{"formula": "Ruddlesden-Popper Sr2SnO4", "sg": "I4/mmm", "case": "+2% biaxial strain in the (001) plane", "xc": "GLLB-SC", "average electron effective mass [m₀]": 0.43}